Computed values

compound	space group	case	method	remark	result
cubic ZnS	-	point defect Au_Zn, overall spin moment 2 μB when the defect charge is +1, 1 μB when it is 0	DD-r2SCAN	from an extrapolated curve; such barriers missed their lab check, and real ones can be far lower	classical hole capture barrier at charge 0 from the configuration coordinate diagram 0.04 eV
reaction Mo((CH3)3CN)2Cl2* → Mo((CH3)3CN)2Cl* + Cl* on Mo(110) precovered with 5.7 CH3 per nm²	-	supercell area of 1.75 nm²	r2SCAN+rVV10//rev-vdW-DF2	the same calculation in rev-vdW-DF2 missed its lab check on clean surfaces' barriers; a ligand has nearly left the adsorbed molecule; the saddle has no imaginary mode on a rigid slab	barrier height from the adsorbed reactant to the transition state 0.24 eV
diamond-cubic Ge	Fd-3m	B on Ge's site next to interstitial O, at the measured lattice, charge -1, C1 but nearly Cs symmetry, local vibrational mode: the highest of 5, shared by the defect's O and B	RPBE	-	harmonic wavenumber for a supercell of 64 lattice sites with single-k-point sampling 1116 cm⁻¹
a-InGaZnO (In:Ga:Zn = 2:3:1)	-	O atom (bonded to 2 In and 2 Zn; 3.97 Å from the defect) at an O vacancy (charge 0; the missing O was bonded to 2 In, 1 Ga and 1 Zn; nearest metals In at 1.9 Å, Ga at 2.2 Å, Zn at 2.4 Å, In at 2.8 Å and Ga at 3.5 Å)	DFT-r2SCAN	not checked against measurements; a learned potential made the glass; with the core hole its sign may differ	ΔEB(O 1s, initial state) with respect to the pristine-film O average -0.38 eV; initial-state O 1s core-level binding energy shift relative to the same atom in the defect-free structure 0.03 eV
gaseous Pt(CO)4	-	name: tetracarbonylplatinum	binary-encounter-Bethe (BEB) theory on G0W0 levels//ωB97X-D3(BJ)	not checked against measurements	total electron impact ionisation cross-section at 10 eV 0.299 Å²; total electron impact ionisation cross-section at 12 eV 1.10 Å²; total electron impact ionisation cross-section at 15 eV 2.45 Å²; total electron impact ionisation cross-section at 20 eV 5.52 Å²; total electron impact ionisation cross-section at 30 eV 11.2 Å²; total electron impact ionisation cross-section at 50 eV 16.3 Å²
amorphous oxide of Ga and Zn in the atomic ratio 1:2	-	O atom (bonded to 1 Ga and 2 Zn; 3.19 Å from the defect) at an O vacancy holding two H (charge +2; as one H on metal and a hydroxyl; the missing O was bonded to 1 Ga and 3 Zn; nearest metals Ga at 1.7 Å, Zn at 2.1 Å, Zn at 2.3 Å, Zn at 2.9 Å and Ga at 3.4 Å)	DFT-r2SCAN	not checked against measurements; a learned potential made the glass; without the cell's charged background, about 0.2 eV higher per unit of positive charge; with the core hole its sign may differ	ΔEB(O 1s, initial state) with respect to the pristine-film O average 0.71 eV; initial-state O 1s core-level binding energy shift relative to the same atom in the defect-free structure 0.45 eV
amorphous oxide of In and Zn in the atomic ratio 2:1	-	O atom (neighbours Zn at 1.92 Å (which has 4 O), Zn at 2.02 Å (5 O), In at 2.15 Å (5 O), In at 2.23 Å (6 O)), defect-free, melt-quenched sample 7	r2SCAN ΔSCF	not checked against measurements; a learned potential made the glass	O 1s core-level binding energy shift relative to the O average in the defect-free film 0.38 eV
the aqueous cleavage of the Si-O bond of SiF3-OSi(OH)3 (a cluster model of SiO2) by HF2⁻	-	no further explicit waters, etchant at 1 mol/L, associative path	ωB97M-V/SMD//B3LYP-D4	this method missed its lab check; the change with temperature is unreliable; with so few waters the barrier may be far off	overall free-energy barrier ΔG‡ (80 °C, largest climb from the reactants or any earlier minimum) 56.3 kJ/mol; log10 of the reaction rate per bond in 1/s from the Eyring equation at 80 °C with 1 M etchant 4.5
gaseous TiCl2(OH)	-	name: dichloro(hydroxo)titanium	binary-encounter-Bethe (BEB) theory on G0W0 levels//ωB97X-D3(BJ)	not checked against measurements	Maxwellian electron-impact ionization rate coefficient at Te = 2 eV 2.5e-16 m³/s; Maxwellian electron-impact ionization rate coefficient at Te = 3 eV 2.4e-15 m³/s; Maxwellian electron-impact ionization rate coefficient at Te = 5 eV 1.7e-14 m³/s; Maxwellian electron-impact ionization rate coefficient at Te = 10 eV 8.8e-14 m³/s
alpha-quartz SiO₂	P3₂21	As_Si-Mg_Si pair, lowest formation energy configuration for each q	HSEsol	the supercell may bias an open shell's anisotropy; not checked against measurements	lowest eigenvalue of the elastic dipole tensor in charge state 0 (positive for lattice expansion) -3.6 eV; middle principal value of the elastic dipole tensor Pij at q = 0 (positive = expands the crystal) 3.2 eV; highest principal component of the elastic dipole tensor, P_max (charge state 0, positive for expansion of the host) 12.1 eV
Ni(CH₂CHCH₂)₂* → Ni(CH₂CHCH₂)* + CH₂CHCH₂* on H-precovered, Si-terminated NiSi₂(111) (7.8 H/nm²)	-	supercell area of 1.15 nm²	RPBE//rev-vdW-DF2	-	transition-state energy relative to the gas-phase reactant 0.25 eV; coverage-induced shift of the transition-state energy from its clean-surface value, both relative to the gas phase 1.69 eV
InP	F4̄3m	decohesion between adjacent (100) planes, interlayer spacing 1.48 Å at the cut, P termination on one face and In on the other	DFT-r2SCAN	-	unrelaxed E_sep (opening δ = 1.05 Å) 1.853 J m-2; unrelaxed E_sep (opening δ = 1.4 Å) 2.504 J m-2; unrelaxed E_sep (opening δ = 1.9 Å) 3.042 J m-2; unrelaxed E_sep (opening δ = 2.6 Å) 3.373 J m-2; unrelaxed E_sep (opening δ = 3.6 Å) 3.613 J m-2
reaction WO2Cl2(g) + 1/4 (CH3)3CNH2(g) → W(s) + CO2(g) + 2 HCl(g) + 1/4 NH3(g)	-	-	CCSD(T) with measured sublimation enthalpies	-	reaction enthalpy at 298 K 1.62 eV
a free-standing (111) film of 5 cation layers cut from polar orthorhombic (Pca21) Hf0.5Zr0.5O2	-	polar axis c, Hf and Zr in alternate planes, with 1 × (O added as a peroxide) on each face per 45 Å² cell	one-shot HSE06 on r2SCAN+rVV10 orbitals and geometries	not checked against measurements; it may have no barrier to the lower form; only metastable	ionization energy shift with respect to the bare film (referenced to the bulk band edge, average of both faces) 0.14 eV
alpha-quartz GeO₂	-	Y_Ge-V_O pair, charge 0, spin 1/2, about C1 symmetry, nucleus: Y with 6 O at 2.07 to 3.01 Å, part of the defect, 3.47 Å from the atom with the most spin	DD-PBE0 on HSE06 geometries	this charge is never the stable one	atomic spin population (Voronoi partitioning) 0.002 electrons
Si dangling bond (backed by two O and one Si) with Al in place of the Si near the interface of SiO2 on Si(001) (model 2)	-	a-SiO₂ side of interface 1, d = 0.9 Å	HISS	one site in one model; shallow levels aren't counted; the defect moves or rebonds away from this site; the carrier is trapped on other atoms nearby	charge state of lowest formation energy with EF at the silicon valence band edge 0.00 e; q(EF = EC), Si -1 e
amorphous oxide of In and Ga in the atomic ratio 3:1	-	In atom (bonded to 6 O at 2.12 to 2.37 Å), defect-free, melt-quenched sample 8	LAK on r2SCAN geometries	such values missed their lab check, which had only other elements; a learned potential made the glass	¹¹⁵In NMR quadrupolar coupling parameter C_Q -133 MHz
pristine ruthenium (0001) substrate	-	O atom (bonded to C, and to Ru of the surface) of intact adsorbed Ru(acac)3, adsorption density 0.63 nm⁻²	PBEsol ΔSCF on r2SCAN+rVV10 geometries	not checked against measurements; partly dissociated, with a bond stretched by over 18%	XPS chemical shift of O 1s vs. O bonded to 2 H in H₂O(g) (adsorbate-free surface work function added) -3.98 eV
reactant complex of the gas-phase reaction Mo(cyclo[CH2CHCHCHCHCHCH])(CO)2 + Si(OH)(OSiH3)3 → MoH(OSi(OSiH3)3)(cyclo[CH2CHCHCHCHCHCH])(CO)2	-	singlet; second reactant: a molecular model of a lone silanol; surface modeled: silica	PW6B95-D3(BJ)//ωB97X-D3(BJ)	not checked against measurements	H_rel (298 K, separated reactants as zero) -132.9 kJ/mol
third intermediate in the aqueous cleavage of the Si-O bond of Si(OH)F2-OH by HF2⁻	-	3 further explicit waters, etchant at 1 mol/L, associative path; at this point: adduct	ωB97M-V/SMD//B3LYP-D4	-	Wiberg bond order (WBO) of the silicon–oxygen bond to the leaving group 0.43; intrinsic atomic orbital partial charge on the central silicon atom 2.02 e; leaving O atom charge (IAO) -0.73 e
WC	P6̄m2	chlorine interstitial migration, Cl on the C site with that C atom displaced, slowest direction (nearly isotropic)	RPBE + harmonic transition-state theory on rescaled r2SCAN geometries and vibrations	not checked against measurements; the small cell strains the interstitial, raising its energy; the small cell strains the saddle, raising its energy; a lower path may have been missed; most of the impurity would be trapped at vacancies, so a measured diffusivity would be lower	log10 of the diffusion coefficient in m²/s at 100 °C -67.7; log10 of the diffusion coefficient in m²/s at 400 °C -40.6; log10 of the diffusion coefficient in m²/s at 800 °C -28.0; effective activation energy of diffusivity, −kB d(ln D)/d(1/T), at 400 °C 4.51 eV; base-10 logarithm of the Arrhenius prefactor for diffusion in m²/s at 400 °C -6.8
one Zr atom on free-standing monolayer 1T-TiS2 with two S vacancies, one in each face and as close as they can be	-	-	RPBE on r2SCAN+rVV10 geometries	not checked against measurements; the empty opening is metastable; at its deepest site the atom has taken the place of one Ti, which it pushed off; a lower state that displaces an atom of the sheet isn't counted	penetration barrier through the sheet from the most stable site 1.68 eV
pristine amorphous InGaZnO₄	-	band of the antisymmetric C-H stretch of CH3 bonded to two Zn (the lower in wavenumber of 2 such; one mode per cell) at the reacting site after the step AlMe2* → AlMe* + Me* (earlier: AlMe3 monomer dissociates at its bond to Me), 1.2 nm² surface cell	r2SCAN+rVV10	such values missed their lab check in r2SCAN+rVV10; one small patch, and a learned potential made the glass; the product may have lower forms	vibrational frequency in the harmonic approximation 3031 cm⁻¹; anharmonicity-corrected wavenumber (Morse model) 2904 cm⁻¹; harmonic vibrational frequency upon H-to-D isotopic substitution 2236 cm⁻¹
H interstitial near the Al₂O₃/In₀.₅Ga₀.₅As(110) interface	-	0.1 Å into the In0.5Ga0.5As from interface 2, the lower (110) face of In0.5Ga0.5As against Al2O3, bonded to 1 As at charge +1, bonded to 1 Ga at charge -1	HISS	one site in one model; shallow levels aren't counted; its depth differs with its charge	stable charge state at the VBM of In₀.₅Ga₀.₅As 1 e; stable defect charge state at EF = EC of In₀.₅Ga₀.₅As -1 e
CH₃CCHC(CH₃)O(ads) on Ni₂Al₃(101̄1) with Al termination	-	-	rev-vdW-DF2	-	q_ads (Bader) -2.26 e; Δφ on adsorption at 1.21 nm² per adsorbate -0.29 eV; highest harmonic vibrational frequency of the adsorbate 3043 cm⁻¹
vacancy-compensated Lu-doped Pca2₁ Hf₀.₅Zr₀.₅O₂, Lu on 6.25% of cation sites and vacancies on 1.56% of O sites	-	0% biaxially strained (111) film, disorder represented by a single Hf₁₅Zr₁₅Lu₂O₆₃ SQS, concerted polarization flip via Pbcm as the oxygens pass between cations from one side of their plane to the other	HSE06 on r2SCAN+rVV10 geometries	-	theoretical VBM–CBM gap (at the transition state) 4.82 eV
amorphous In-Ga oxide (In:Ga = 1:5)	-	O atom (bonded to 2 In and 2 Ga; 3.84 Å from the defect) at interstitial H (charge -1; as a hydroxyl; nearest metals Ga at 2.2 Å, Ga at 2.3 Å, Ga at 2.3 Å, Ga at 2.6 Å and Ga at 2.7 Å)	DFT-r2SCAN	such values missed their lab check; a learned potential made the glass; metals trap two of the electrons, and in HSE06 such forms are almost never as stable as charge +1; includes a lasting rearrangement of the glass	¹⁷O quadrupole coupling constant (C_Q) 3.67 MHz; asymmetry parameter η of the electric field gradient tensor 0.73
wurtzite CdSe	P63mc	Pb on Cd's site	DD-RSH-CAM	-	PL band width W(300 K) for electron capture by the +1 state 0.35 eV
HfO₂ in the antipolar Pbca structure, dual-substituted on the cation sublattice with 6.25% Ba and 12.5% Ta	-	zero pressure, one Hf₂₆Ta₄Ba₂O₆₄ SQS	DFT-PBEsol	not checked against measurements	total energy difference with respect to the polar Pca2_1 polymorph -17.0 meV per formula unit
In₂O₃ with an amorphous structure	-	O vacancy with one H 3.3 Å away (charge 0; as H on metal; the missing O was bonded to 3 In; the metals nearest to the vacant site are In at 1.6 Å, In at 2.1 Å, In at 2.4 Å, In at 3.1 Å and In at 3.8 Å)	DFT-r2SCAN	not checked against measurements; a learned potential made the glass; this form is never the stable one in HSE06	overall ESR hyperfine broadening from In, Ga and H nuclei (standard deviation σ) 210.9 mT; square root of the second central moment of the full EPR spectrum due to In, Ga and H hyperfine interactions without the nucleus contributing most 132.0 mT; participation ratio P of the spin distribution (~180-atom cell, whole cell = 1) 0.063
phosphorus substituted on an Ni site at the coincidence interface of Pnma NiSi(010) with Ta-terminated TaN(0001) in the WC structure	-	solute coverage 1 atom per 1.42 nm², 5:19 coincidence cell, 7.4° rotation, TaN strained 3.5% and -3%	RPBE	the same calculation in r2SCAN missed its lab check; an idealized interface, with no sites tried inside the TaN; the conductor would break within itself first	Rice-Wang ΔW_sep per solute, solute retained on the cleaved TaN surface (< 0 embrittling) -2.05 eV
AlSb	F4̄3m	decohesion between adjacent (100) planes, interlayer spacing 1.54 Å at the cut, Al termination on one face and Sb on the other	DFT-r2SCAN	on a k-mesh that may miss the band edges	theoretical band gap at a rigid opening of 1.4 Å 0.00 eV; theoretical band gap at a rigid opening of 1.9 Å 0.00 eV; theoretical band gap at a rigid opening of 2.6 Å 0.00 eV; theoretical band gap at a rigid opening of 3.6 Å 0.00 eV